Simulation summary

single W atom adsorbed on a pseudomorphic Ag bilayer on Pt(111) by r2SCAN+rVV10 (remark: not checked against measurements; the slab's magnetism may be an artefact; the added element's arrangement is assumed) => activation energy for adatom hopping along the easiest direction 0.022 eV
a single Ti adatom on Rh(110) by PBEsol (remark: the same calculation in r2SCAN+rVV10 missed its lab check on barriers; the adatom is metastable, as it's lower once it enters or rearranges the surface) => activation energy for adatom hopping along the easiest direction 0.085 eV, ΔE_hop, second easiest direction 1.246 eV, adatom–substrate atom exchange barrier 0.344 eV